1. C16H18BrNO2 [P21]: r²SCAN+rVV10 Bader volume averaged over C sites 10.2 Å³, Bader volume averaged over H sites 5.8 Å³, Bader volume averaged over O sites 17.4 Å³, Bader volume averaged over N sites 13.0 Å³, Bader volume averaged over Br sites 35.1 Å³
2. Au2SCl2 [P-1]: r²SCAN+rVV10 Bader volume averaged over Au sites 20.9 Å³, Bader volume averaged over S sites 18.1 Å³, Bader volume averaged over Cl sites 25.6 Å³